compound, symmetry, functional, remark, result
NaDyCu6O8, Pm-3, r2SCANh, 4f moments left out, largest site-resolved magnetic moment 0.64 μB; magnetisation μ0M 0.00 T; energy of the lowest non-ferromagnetic order relative to the ferromagnetic state -59 meV per magnetic atom
tolovkite (IrSbS), -, r2SCAN+rVV10, -, shear modulus 99 GPa; Young's modulus 246 GPa
SrLa2O4, Pnma, DFT (r2SCAN), -, shear modulus 43 GPa; Young's modulus 111 GPa
tetragonal Ca₂PbSnTe₄, "P4/mmm, tetragonal", hybrid DFT (HSE06), -, calculated E_gap 0.58 eV